Within GGA-PBE, tetragonal Ba₂ZrPbO₆ [P4/mmm, #123] (-1% biaxial strain in the (110) plane) is found to have a strain component in the direction normal to (110) of 0.633 %. Within GGA-PBEsol, La2PbS4 [I-42d] (-1.6% biaxial strain in the (110) plane) is found to have a strain component in the direction normal to (110) of 1.754 %. Within DFT-LDA, Pb2TiSnO6 [I4/m] (-0.5% biaxial strain in the (110) plane) is found to have a strain component in the direction normal to (110) of 0.424 %. tetragonal Mn₆RuPtN₂ [P4/mmm, #123] (+1% biaxial strain in the (110) plane) was studied in GGA-PBE (remark: doubtful), where its strain component in the direction normal to (110) equals -0.872 %. Within GGA-PBE, tetragonal ZrO₂ [P4₂/nmc, #137] (-1.2% biaxial strain in the (110) plane) is found to have a strain component in the direction normal to (110) of 0.488 %. Within GGA-PBEsol, tetragonal TiVO₄ [I-4m2, #119] (-2.4% biaxial strain in the (110) plane) is found to have a strain component in the direction normal to (110) of 2.477 %. tetragonal Pb₂ZrSnO₆ [P4mm, #99] (+1% biaxial strain in the (110) plane) was studied in GGA-PBEsol, where its strain component in the direction normal to (110) equals -0.778 %. Within GGA-PBEsol, tetragonal SnSi₂ [I4/mmm, #139] (-0.75% biaxial strain in the (110) plane) is found to have a strain component in the direction normal to (110) of 0.157 %.